the (001) Ca₂MgPd₁₃Si₂ surface (space group I4mm, no. 107) was studied in r2SCAN, where its surface energy equals 1.3 J/m2.
The N(O) defect in TiGeO₃ (space group R3̄, no. 148) was studied in the study of a defect (r2SCAN+rVV10, against HSE06's band edges, with one trapped carrier's self-interaction removed), where its defect's formation energy in mid-gap, under the growth that favours it equals 1.48 eV.